First-principles data

| formula | space group | system | theory | remark | result |
|---|---|---|---|---|---|
| Sc2Co3Pt | R-3m | neutral Pt-on-Co antisite, 24-atom cell | PBEsol | - | density of states within about 0.4 eV of the Fermi level 1.013 states/eV per atom; spin polarisation near the Fermi level -30.49 %; net spin moment of the cell 9.472 μB; largest spin moment on one atom 1.067 μB |
| LaAg2Si2 | I4/mmm | (100) surface, 6.4 Å film | SCAN+rVV10 | doubtful: it includes the strain energy of another functional's geometry | surface energy 1.5 J/m² |
| (100) tetragonal Ir2CoZn surface | I-4m2 | film thickness 9.2 Å | HSE12s | - | magnetic moment 0.7 μB per atom |
| (100) orthorhombic ZnAlNO surface | Pca21 | film thickness 11.0 Å | r2SCAN+D3(BJ)-ATM | - | surface energy 1.9 J/m² |
| (10-11) rhombohedral MgFe6Ge4 surface | R-3m | film thickness 4.2 Å | PBEsol | - | density of states within about 0.2 eV of the Fermi level 0.861 states/eV per atom; spin polarisation near the Fermi level -33.52 %; largest spin moment on one atom 2.114 μB |
| (100) rhombohedral Pd2Ni2Zn3 surface | R-3m | film thickness 10.0 Å | PBEsol | - | surface energy 2.1 J/m² |
| (001) tetragonal Hf2CrN3 surface | I4/mmm | film thickness 13.1 Å | MS-B86bl | - | work function 1.9 eV |
| (10-10) hexagonal Sc2S surface | P63/mmc | film thickness 5.9 Å | HSEsol | doubtful: it includes the strain energy of another functional's geometry | surface energy 1.2 J/m² |
| LaRhSi2 | P21/m | - | LDA | - | density of states within about 0.2 eV of the Fermi level 0.654 states/eV per atom |
| rhombohedral TaSiC2 | R3m | - | PBEsol | - | density of states within about 0.4 eV of the Fermi level 0.315 states/eV per atom |
| U3Pd3Sb4 | I-43d | - | PBEsol+SOC | doubtful: the moment doesn't fit the electron count, so bands are partly filled on this k-mesh | largest spin moment on one atom 1.600 μB; largest orbital moment on one atom, in size 2.670 μB |
| trigonal UCu2As2 | P-3m1 | - | r2SCAN | - | density of states within about 0.4 eV of the Fermi level 0.517 states/eV per atom; spin polarisation near the Fermi level 71.35 %; largest spin moment on one atom 2.130 μB |